compound  space group  theory  remark  result
Pb$_2$SSe  R$\bar{3}$m, #166  DFT-PBEsol  -  density ρ 8.073 g cm⁻³; mean nearest-neighbour (NN) spacing 2.982 Å; a-axis lattice constant 4.244 Å; lattice constant c 20.79 Å; mean bond length between the Pb site and its 6 nearest neighbours 3.001 Å
HfZr$_4$N$_5$  R$\bar{3}$m, #166  PET-OMat-S (machine-learned potential)  without LO-TO splitting  top zone-centre optical mode 511 cm-1
Li$_5$SbO$_5$  C2/m, #12  DFT-PBEsol  -  minimum first-shell distance around Li 1.942 Å; maximum first-shell bond length around lithium 2.225 Å
ScInN$_2$  Pmmn, #59  DFT-PBEsol  -  relative permittivity ε$_r$ (electronic contribution, averaged over directions) 9.560; n$_{avg}$ (long-wavelength limit, mean over directions) 3.092